Simulation summary

Within r2SCAN meta-GGA, the (11-20) surface of Co5Cu (P-6m2) (6.2 Å film) is found to have a workfunction of 4.46 eV. A Te dopant on a P site in Mg$_{2}$Sn$_{2}$PAs$_{3}$ (C2, #5) (1 out of 4) was studied in r2SCAN meta-GGA (remark: doubtful), where its substitutional energy equals 0.68 eV. The (110) surface of V4CrCo (P4/mmm) (8.2 Å film) was studied in DFT-LDA, where its workfunction equals 4.91 eV. Within HSE06 hybrid DFT, the (010) surface of ScNiP (Pnma, #62) (film thickness 7.4 Å) is found to have an EA of 3.68 eV. Within PET-MAD-S 1.6 (machine-learned potential), Cu$_{4}$Au$_{4}$In (Cm, #8) is found to have a V/N of 15.5 Å³ per atom. A (110) film of NbCu$_{2}$ (~10 Å thick ({100} of the parent cubic lattice)) was studied in mBEEF, where its workfunction equals 4.24 eV. Within DFT (PBEsol), the neutral S vacancy in Hg$_{6}$S$_{2}$Se$_{3}$Te (P-4m2, #115) (24-atom cell, μ$_{i}$ = μ$_{i}$(pure element)) is found to have an E$_{form}$ of 1.17 eV. Within r2SCAN meta-GGA, Ti$_{6}$CuTeSe (P-6, #174) is found to have a V/N of 16.7 Å³ per atom. La$_{3}$IrPt (C2/m, #12) was studied in r2SCAN meta-GGA, where its E$_{f}$ equals -0.89 eV atom⁻¹. The (100) surface of HfNbSn (I4/mmm, #139) (film thickness 4.0 Å) was studied in r2SCAN+SOC (remark: doubtful: it includes the strain energy of another functional's geometry), where its surface energy σ equals 1.97 J/m2. A neutral Pd-on-Si antisite in Zr$_{2}$PdSi$_{2}$ (Immm, #71) (35-atom cell, μ$_{i}$ = μ$_{i}$(pure element)) was studied in r2SCAN meta-GGA, where its E$_{form}$ equals 1.26 eV. TiSiNbGe$_{3}$ (C2, #5) was studied in r2SCAN meta-GGA, where its V/N equals 15.6 Å³ per atom. The (010) surface of CdSnAsSb (Cc, #9) (film thickness 9.0 Å) was studied in DFT (PBEsol), where its EA equals 4.34 eV. The (110) surface of YSc$_{4}$ (I4/m, #87) (film thickness 5.2 Å) was studied in DFT (PBEsol), where its workfunction equals 3.05 eV. Within DFT (PBEsol), the neutral Ge vacancy (next to 3 Ge and 1 Sn) in SnSiGe$_{2}$ (P3m1, #156) (periodic cell with 32 atoms) is found to have a near-Fermi-level density of states (DOS, window half-width ≈ 0.4 eV) of 0.218 states/eV per atom. Within PET-MAD-S 1.6 (machine-learned potential), a neutral Pd-on-Zn antisite in La$_{5}$Pd$_{5}$Zn$_{2}$ (C2/m, #12) (36-atom cell, μ$_{i}$ = μ$_{i}$(pure element)) is found to have an E$_{form}$ of -0.72 eV.